{"compound": "Ni3K2S4", "space_group": "#69", "method": "r²SCAN+rVV10", "E_f [eV atom⁻¹]": -0.9}
{"compound": "Fe4CoLiO8", "space_group": "#160", "method": "r²SCAN+U", "E_f [eV atom⁻¹]": -1.7}
{"compound": "BeFe4P", "space_group": "#164", "method": "r2SCAN meta-GGA", "E_f [eV atom⁻¹]": 0.0}
{"compound": "Si2B2O7", "space_group": "P-31m", "method": "r2SCAN meta-GGA", "E_f [eV atom⁻¹]": -2.6}
{"compound": "PbTa2O6", "space_group": "P-31m", "method": "HSE06 hybrid DFT", "E_f [eV atom⁻¹]": -2.6}
{"compound": "OsW2Ti", "space_group": "#216", "method": "DFT (PBE)", "E_f [eV atom⁻¹]": -0.2}
{"compound": "AlPt2Y", "space_group": "#194", "method": "r2SCAN meta-GGA", "E_f [eV atom⁻¹]": -1.3}
{"compound": "Ti5O7", "space_group": "C2/m", "method": "r2SCAN meta-GGA", "E_f [eV atom⁻¹]": -3.1}
{"compound": "K2FeCl6", "space_group": "I4/mmm", "method": "DFT (PBE)", "E_f [eV atom⁻¹]": -1.3}
{"compound": "BiLi5O5", "space_group": "#12", "method": "r²SCANh", "E_f [eV atom⁻¹]": -1.8}
{"compound": "MnO", "space_group": "P63/mmc", "experiment": "MnO (cubic, Fm-3m): formation enthalpy -385 kJ/mol (298 K)", "method": "r²SCAN+U", "E_f [eV atom⁻¹]": -1.9}
{"compound": "GaLiI3", "space_group": "#162", "method": "r²SCAN+rVV10", "E_f [eV atom⁻¹]": -0.9}